Computed values

formula & space group & method & result \\
\hline
Sc3Cu2Cd & P4/mmm & r2SCAN & Cu-site V$_{zz}$ 0.76 ×10²¹ V/m²; asymmetry parameter η of the Cu EFG tensor 0.00; magnitude of the Cu quadrupole coupling constant 4.04 MHz; frequency of the uppermost Cu NQR line 2.02 MHz; Cd-site V$_{zz}$ -3.78 ×10²¹ V/m²; asymmetry parameter η of the Cd EFG tensor 0.00 \\
rhombohedral NaBiS$_{2}$ (sodium bismuth sulfide) & R-3m & r2SCAN & Na-site V$_{zz}$ -0.101 ×10²¹ V/m²; asymmetry parameter η of the Na EFG tensor 0.00; magnitude of the Na quadrupole coupling constant 0.255 MHz; frequency of the uppermost Na NQR line 0.128 MHz; Bi-site V$_{zz}$ 3.37 ×10²¹ V/m²; asymmetry parameter η of the Bi EFG tensor 0.00 \\
orthorhombic Hg$_{5}$O$_{4}$Br$_{2}$ & Ibam & r2SCAN & O-site V$_{zz}$ -10.3 ×10²¹ V/m²; asymmetry parameter η of the O EFG tensor 0.41; magnitude of the O quadrupole coupling constant 6.37 MHz; frequency of the uppermost O NQR line 1.85 MHz; Br-site V$_{zz}$ 5.63 ×10²¹ V/m²; asymmetry parameter η of the Br EFG tensor 0.66 \\
trigonal BaTaSbO$_{6}$ & P-31c & r2SCAN & O-site V$_{zz}$ 6.14 ×10²¹ V/m²; asymmetry parameter η of the O EFG tensor 0.23; magnitude of the O quadrupole coupling constant 3.80 MHz; frequency of the uppermost O NQR line 1.13 MHz \\
orthorhombic Sc$_{2}$CoAgGa$_{4}$ & Amm2 & r2SCAN & Co-site V$_{zz}$ 3.32 ×10²¹ V/m²; asymmetry parameter η of the Co EFG tensor 0.10; magnitude of the Co quadrupole coupling constant 33.8 MHz; frequency of the uppermost Co NQR line 7.23 MHz; Ag-site V$_{zz}$ 5.24 ×10²¹ V/m²; asymmetry parameter η of the Ag EFG tensor 0.37 \\
monoclinic AmMoO$_{5}$ & P2$_{1}$/c & r2SCAN & Mo-site V$_{zz}$ 2.82 ×10²¹ V/m²; asymmetry parameter η of the Mo EFG tensor 0.53; magnitude of the Mo quadrupole coupling constant 1.50 MHz; frequency of the uppermost Mo NQR line 0.429 MHz \\
rhombohedral Ba$_{2}$LaRh & R3m & r2SCAN & La-site V$_{zz}$ 2.79 ×10²¹ V/m²; asymmetry parameter η of the La EFG tensor 0.00; magnitude of the La quadrupole coupling constant 13.9 MHz; frequency of the uppermost La NQR line 2.98 MHz; Rh-site V$_{zz}$ -3.68 ×10²¹ V/m²; asymmetry parameter η of the Rh EFG tensor 0.00 \\
tetragonal Ti$_{2}$Mn$_{2}$CoIrSi$_{2}$ & P-4m2 & r2SCAN & Ti-site V$_{zz}$ 1.52 ×10²¹ V/m²; asymmetry parameter η of the Ti EFG tensor 0.83; magnitude of the Ti quadrupole coupling constant 9.10 MHz; frequency of the uppermost Ti NQR line 1.81 MHz; Co-site V$_{zz}$ -0.45 ×10²¹ V/m²; asymmetry parameter η of the Co EFG tensor 0.00 \\
monoclinic ordered RhTeI$_{0.5}$Br$_{0.5}$ & Cm & r2SCAN+rVV10 & I-site V$_{zz}$ 15.8 ×10²¹ V/m²; asymmetry parameter η of the I EFG tensor 0.24; magnitude of the I quadrupole coupling constant 262 MHz; frequency of the uppermost I NQR line 77.7 MHz; Br-site V$_{zz}$ 8.86 ×10²¹ V/m²; asymmetry parameter η of the Br EFG tensor 0.31 \\
triclinic ordered Hf$_{0.75}$Zr$_{0.25}$O$_{2}$ & P-1 & r2SCAN & Zr-site V$_{zz}$ 5.57 ×10²¹ V/m²; asymmetry parameter η of the Zr EFG tensor 0.04; magnitude of the Zr quadrupole coupling constant 23.7 MHz; frequency of the uppermost Zr NQR line 7.11 MHz \\
TaMn2FeC & P4/mmm & r2SCAN & Ta-site V$_{zz}$ -2.17 ×10²¹ V/m²; asymmetry parameter η of the Ta EFG tensor 0.00; magnitude of the Ta quadrupole coupling constant 167 MHz; frequency of the uppermost Ta NQR line 35.7 MHz; Mn-site V$_{zz}$ -2.82 ×10²¹ V/m²; asymmetry parameter η of the Mn EFG tensor 0.02 \\
tetragonal YMg$_{4}$Ga$_{2}$ & P4$_{2}$/mnm & r2SCAN & Ga-site V$_{zz}$ 3.89 ×10²¹ V/m²; asymmetry parameter η of the Ga EFG tensor 0.67; magnitude of the Ga quadrupole coupling constant 16.1 MHz; frequency of the uppermost Ga NQR line 8.62 MHz \\
tetragonal Ti$_{2}$MnPt$_{9}$ & P4/mmm & r2SCAN & Ti-site V$_{zz}$ -0.20 ×10²¹ V/m²; asymmetry parameter η of the Ti EFG tensor 0.01; magnitude of the Ti quadrupole coupling constant 1.20 MHz; frequency of the uppermost Ti NQR line 0.257 MHz; Mn-site V$_{zz}$ 0.90 ×10²¹ V/m²; asymmetry parameter η of the Mn EFG tensor 0.11 \\
Hf3PdAl3Ge2 & P-62m & r2SCAN & Hf-site V$_{zz}$ 4.83 ×10²¹ V/m²; asymmetry parameter η of the Hf EFG tensor 0.78; magnitude of the Hf quadrupole coupling constant 394 MHz; frequency of the uppermost Hf NQR line 78.9 MHz; Pd-site V$_{zz}$ -2.98 ×10²¹ V/m²; asymmetry parameter η of the Pd EFG tensor 0.00 \\
orthorhombic C$_{8}$H$_{12}$MnN$_{2}$O$_{4}$S & Pmc2$_{1}$ & r2SCAN+rVV10 & N-site V$_{zz}$ -7.25 ×10²¹ V/m²; asymmetry parameter η of the N EFG tensor 0.32; magnitude of the N quadrupole coupling constant 3.58 MHz; frequency of the uppermost N NQR line 2.98 MHz; Mn-site V$_{zz}$ 2.44 ×10²¹ V/m²; asymmetry parameter η of the Mn EFG tensor 0.81 \\
Tl2Sn3Cl8 & C2/m & r2SCAN+rVV10 & Tl-site V$_{zz}$ -5.00 ×10²¹ V/m²; asymmetry parameter η of the Tl EFG tensor 0.65 \\
rhombohedral RbBa$_{3}$SbO$_{6}$ & R-3c & r2SCAN & O-site V$_{zz}$ 8.66 ×10²¹ V/m²; asymmetry parameter η of the O EFG tensor 0.20; magnitude of the O quadrupole coupling constant 5.36 MHz; frequency of the uppermost O NQR line 1.59 MHz \\
hexagonal LaMg$_{3}$Pd$_{2}$ & P6/mmm & r2SCAN & Pd-site V$_{zz}$ 6.57 ×10²¹ V/m²; asymmetry parameter η of the Pd EFG tensor 0.54; magnitude of the Pd quadrupole coupling constant 105 MHz; frequency of the uppermost Pd NQR line 29.9 MHz \\
C4H5CoN9 & P21/c & r2SCAN+rVV10 & Co-site V$_{zz}$ -11.7 ×10²¹ V/m²; asymmetry parameter η of the Co EFG tensor 0.50; magnitude of the Co quadrupole coupling constant 119 MHz; frequency of the uppermost Co NQR line 24.9 MHz \\
monoclinic C$_{17}$H$_{18}$O$_{4}$S & P2$_{1}$ & r2SCAN+rVV10 & S-site V$_{zz}$ 6.98 ×10²¹ V/m²; asymmetry parameter η of the S EFG tensor 0.28; magnitude of the S quadrupole coupling constant 11.7 MHz; frequency of the uppermost S NQR line 5.93 MHz \\
SrMn6O12 & C2/m & r2SCAN+U & Sr-site V$_{zz}$ 9.52 ×10²¹ V/m²; asymmetry parameter η of the Sr EFG tensor 0.40; magnitude of the Sr quadrupole coupling constant 70.2 MHz; frequency of the uppermost Sr NQR line 11.5 MHz \\
LiGa2SnBr5 & Cmc21 & r2SCAN+rVV10 & Li-site V$_{zz}$ 0.034 ×10²¹ V/m²; asymmetry parameter η of the Li EFG tensor 0.75; magnitude of the Li quadrupole coupling constant 0.033 MHz; frequency of the uppermost Li NQR line 0.018 MHz; Sn-site V$_{zz}$ -4.95 ×10²¹ V/m²; asymmetry parameter η of the Sn EFG tensor 0.39 \\
rhombohedral IrSF & R3m & r2SCAN+rVV10 & S-site V$_{zz}$ -12.1 ×10²¹ V/m²; asymmetry parameter η of the S EFG tensor 0.00; magnitude of the S quadrupole coupling constant 20.2 MHz; frequency of the uppermost S NQR line 10.1 MHz; F-site V$_{zz}$ -3.17 ×10²¹ V/m²; asymmetry parameter η of the F EFG tensor 0.00 \\
monoclinic NaTl$_{2}$PuCl$_{6}$ & P2$_{1}$/c & r2SCAN+U & Na-site V$_{zz}$ 0.159 ×10²¹ V/m²; asymmetry parameter η of the Na EFG tensor 0.44; magnitude of the Na quadrupole coupling constant 0.401 MHz; frequency of the uppermost Na NQR line 0.207 MHz; Tl-site V$_{zz}$ -3.56 ×10²¹ V/m²; asymmetry parameter η of the Tl EFG tensor 0.29 \\
hexagonal Mo$_{4}$Mn$_{3}$ & P6/mmm & r2SCAN & Mn-site V$_{zz}$ -1.89 ×10²¹ V/m²; asymmetry parameter η of the Mn EFG tensor 0.37; magnitude of the Mn quadrupole coupling constant 15.1 MHz; frequency of the uppermost Mn NQR line 4.40 MHz \\
tetragonal CeThPt$_{6}$ & P4/mmm & r2SCAN & Th-site V$_{zz}$ 0.67 ×10²¹ V/m²; asymmetry parameter η of the Th EFG tensor 0.00; magnitude of the Th quadrupole coupling constant 50.6 MHz; frequency of the uppermost Th NQR line 15.2 MHz \\
triclinic Ag$_{2}$PdAlF$_{6}$ & P-1 & r2SCAN & Ag-site V$_{zz}$ -4.54 ×10²¹ V/m²; asymmetry parameter η of the Ag EFG tensor 0.67; Al-site V$_{zz}$ -1.10 ×10²¹ V/m²; asymmetry parameter η of the Al EFG tensor 0.74; magnitude of the Al quadrupole coupling constant 3.89 MHz; frequency of the uppermost Al NQR line 1.07 MHz \\
monoclinic MoMn$_{2}$P$_{12}$ & C2/c & r2SCAN & Mo-site V$_{zz}$ -6.80 ×10²¹ V/m²; asymmetry parameter η of the Mo EFG tensor 0.06; magnitude of the Mo quadrupole coupling constant 3.62 MHz; frequency of the uppermost Mo NQR line 1.08 MHz; Mn-site V$_{zz}$ -5.31 ×10²¹ V/m²; asymmetry parameter η of the Mn EFG tensor 0.86 \\
CaPd2Bi2 & P21/m & r2SCAN & Ca-site V$_{zz}$ 3.39 ×10²¹ V/m²; asymmetry parameter η of the Ca EFG tensor 0.43; magnitude of the Ca quadrupole coupling constant 3.35 MHz; frequency of the uppermost Ca NQR line 0.704 MHz \\
tetragonal Pd$_{6}$AuSb & P4/mmm & r2SCAN & Sb-site V$_{zz}$ -0.48 ×10²¹ V/m²; asymmetry parameter η of the Sb EFG tensor 0.00; magnitude of the Sb quadrupole coupling constant 6.34 MHz; frequency of the uppermost Sb NQR line 1.90 MHz \\
cubic KSrPd$_{4}$ & F-43m & r2SCAN & K-site V$_{zz}$ 0.00 ×10²¹ V/m²; Sr-site V$_{zz}$ 0.00 ×10²¹ V/m²; Pd-site V$_{zz}$ -9.11 ×10²¹ V/m²; asymmetry parameter η of the Pd EFG tensor 0.00; magnitude of the Pd quadrupole coupling constant 145 MHz; frequency of the uppermost Pd NQR line 43.6 MHz \\
orthorhombic HoCoGa & Pnma & r2SCAN & Co-site V$_{zz}$ 2.60 ×10²¹ V/m²; asymmetry parameter η of the Co EFG tensor 0.45; magnitude of the Co quadrupole coupling constant 26.5 MHz; frequency of the uppermost Co NQR line 5.55 MHz; Ga-site V$_{zz}$ 4.96 ×10²¹ V/m²; asymmetry parameter η of the Ga EFG tensor 0.20 \\